compound  theory  shortest bond from adsorbate C to surface Ru [Å]  C-C bond length within the adsorbate [Å]  C-H bond length within the adsorbate [Å]
CHC_ads on ruthenium (10-15)  rev-vdW-DF2  2.02  1.42  1.10